{"formula": "elementary step CH₃CH₂I* + * → CH₃CHI* + H* on Ru(0001)", "xc": "optB88-vdW//rev-vdW-DF2", "remark": "the same calculation in rev-vdW-DF2 missed its lab check; only an estimate, as no saddle converged; further bonds break past the saddle; the top lies below the separated reactants or products", "E_TS − E_IS, with the adsorbed reactant as initial state [eV]": 0.23, "TS energy vs. gas-phase reactant [eV]": -1.16}
{"formula": "CCHC(O)CHCC* dissociation into CCCHCO* and CHC* on Mo(110)", "xc": "RPBE//rev-vdW-DF2", "E_TS − E_IS, with the adsorbed reactant as initial state [eV]": 1.10}
{"formula": "CCHCHCHCCHCHC* dissociation into CHCHCHC* and CCHCHC* on N-precovered Rh(111) (4.0 N/nm²)", "case": "slab cell with a surface area of 1.01 nm²", "xc": "RPBE//rev-vdW-DF2", "remark": "the layer rearranges into a higher form than its reference, and a lower one may exist", "E_TS − E_IS, with the adsorbed reactant as initial state [eV]": 1.33, "reverse barrier referenced to the products adsorbed separately [eV]": 1.03, "change in apparent activation energy relative to the clean surface, both measured from the gas phase [eV]": 1.11}
{"formula": "elementary step CCHCO* + * → CCHC* + O* on Ir(211)", "xc": "r2SCAN+rVV10//rev-vdW-DF2", "remark": "the same calculation in rev-vdW-DF2 missed its lab check", "E_TS − E_IS, with the adsorbed reactant as initial state [eV]": 1.61}
{"formula": "SiClF_ads → SiF_ads + Cl_ads on silicon-terminated tetragonal MoSi₂(112)", "xc": "RPBE//rev-vdW-DF2", "E_TS − E_IS, with the adsorbed reactant as initial state [eV]": 0.34}